Task: estimate the r²SCAN result for BaSrCuGeSi2 (Fmmm).
Answer: interband ε2 (0.5 eV) 14, interband ε2 (0.75 eV) 15, interband ε2 (1 eV) 13, interband ε2 (1.25 eV) 11, interband ε2 (1.5 eV) 11 and interband ε2 (2 eV) 13

Task: estimate the r2SCAN+rVV10 result for Sn3S (Pmm2).
Answer: interband ε2 (3 eV) 15 and interband ε2 (5 eV) 5.7

Task: estimate the r²SCAN result for Au4Pd4Ta (I4/mmm).
Answer: interband ε2 (3 eV) 19 and interband ε2 (5 eV) 6.0

Q: What does r²SCAN give for Ga2BaH2 (P-3m1)?
A: The interband ε2 (0.5 eV) is 4.3, the interband ε2 (0.75 eV) is 4.1, the interband ε2 (1 eV) is 9.4, the interband ε2 (1.25 eV) is 13, the interband ε2 (1.5 eV) is 15 and the interband ε2 (2 eV) is 9.7.

Task: estimate the r²SCAN result for P (Imma).
Answer: interband ε2 (0.5 eV) 57, interband ε2 (0.75 eV) 51, interband ε2 (1 eV) 40, interband ε2 (1.25 eV) 36, interband ε2 (1.5 eV) 35 and interband ε2 (2 eV) 37

Q: What does r²SCAN give for WTi2 (I4/mmm)?
A: The interband ε2 (0.5 eV) is 42, the interband ε2 (0.75 eV) is 40, the interband ε2 (1 eV) is 33, the interband ε2 (1.25 eV) is 31, the interband ε2 (1.5 eV) is 27 and the interband ε2 (2 eV) is 20.

Task: estimate the r²SCAN result for Sc2FePtC (P4/mmm).
Answer: interband ε2 (3 eV) 11 and interband ε2 (5 eV) 8.1

Q: What does r²SCAN give for Ta2MgN3 (P63/mcm)?
A: The interband ε2 (0.5 eV) is 3.6, the interband ε2 (0.75 eV) is 3.4, the interband ε2 (1 eV) is 4.0, the interband ε2 (1.25 eV) is 5.3, the interband ε2 (1.5 eV) is 9.1 and the interband ε2 (2 eV) is 16.

Q: What does r²SCAN give for Al3Pt4NiY2 (P-4m2)?
A: The interband ε2 (0.5 eV) is 85, the interband ε2 (0.75 eV) is 55, the interband ε2 (1 eV) is 35, the interband ε2 (1.25 eV) is 29, the interband ε2 (1.5 eV) is 24 and the interband ε2 (2 eV) is 16.

Task: estimate the r²SCAN result for In3Sr4 (R-3).
Answer: interband ε2 (3 eV) 5.9 and interband ε2 (5 eV) 3.8

Task: estimate the r²SCAN result for Mo2Ta6Ti (C2/m).
Answer: interband ε2 (0.5 eV) 108, interband ε2 (0.75 eV) 55, interband ε2 (1 eV) 36, interband ε2 (1.25 eV) 29, interband ε2 (1.5 eV) 24 and interband ε2 (2 eV) 17

Task: estimate the r²SCAN result for CuPd4Mg5 (P4/mmm).
Answer: interband ε2 (0.5 eV) 95, interband ε2 (0.75 eV) 34, interband ε2 (1 eV) 15, interband ε2 (1.25 eV) 9.6, interband ε2 (1.5 eV) 7.9 and interband ε2 (2 eV) 7.2

Task: estimate the r²SCAN result for Cu4Pd8La (I4/mmm).
Answer: interband ε2 (3 eV) 15 and interband ε2 (5 eV) 5.6

Task: estimate the r²SCAN result for PtCoGe2 (Pmc21).
Answer: interband ε2 (3 eV) 16 and interband ε2 (5 eV) 13

Q: What does r2SCAN+rVV10 give for CaSrN (R3m)?
A: The interband ε2 (0.5 eV) is 0.00, the interband ε2 (0.75 eV) is 0.00, the interband ε2 (1 eV) is 0.00, the interband ε2 (1.25 eV) is 0.00, the interband ε2 (1.5 eV) is 0.15 and the interband ε2 (2 eV) is 3.3.

Q: What does r²SCAN give for Ca2Ir2Zn3In (Cm)?
A: The interband ε2 (3 eV) is 8.9 and the interband ε2 (5 eV) is 4.3.

Q: What does r²SCAN give for Pt9Zr2Y (P4/mmm)?
A: The interband ε2 (3 eV) is 29 and the interband ε2 (5 eV) is 11.

Task: estimate the r²SCAN result for AuPd3La4 (Pmm2).
Answer: interband ε2 (3 eV) 11 and interband ε2 (5 eV) 6.8

Q: What does r2SCAN+rVV10 give for LiTeI4 (Cccm)?
A: The interband ε2 (0.5 eV) is 6.7, the interband ε2 (0.75 eV) is 1.7, the interband ε2 (1 eV) is 2.2, the interband ε2 (1.25 eV) is 6.2, the interband ε2 (1.5 eV) is 5.5 and the interband ε2 (2 eV) is 2.9.

Q: What does r²SCAN give for MgPdZnIn (Pmmm)?
A: The interband ε2 (3 eV) is 9.4 and the interband ε2 (5 eV) is 4.8.

Q: What does r²SCAN give for AgAu12Al6 (R-3)?
A: The interband ε2 (0.5 eV) is 145, the interband ε2 (0.75 eV) is 91, the interband ε2 (1 eV) is 58, the interband ε2 (1.25 eV) is 36, the interband ε2 (1.5 eV) is 24 and the interband ε2 (2 eV) is 17.

Task: estimate the r²SCAN result for ordered Zr0.5Ti0.5Zn (P4/mmm).
Answer: interband ε2 (3 eV) 14 and interband ε2 (5 eV) 6.0

Q: What does r²SCAN give for Co4YCaGe4 (P4/mmm)?
A: The interband ε2 (3 eV) is 12 and the interband ε2 (5 eV) is 7.4.

Task: estimate the r²SCAN result for RhBa3C4 (C2/m).
Answer: interband ε2 (0.5 eV) 5.3, interband ε2 (0.75 eV) 1.3, interband ε2 (1 eV) 1.9, interband ε2 (1.25 eV) 4.2, interband ε2 (1.5 eV) 6.3 and interband ε2 (2 eV) 10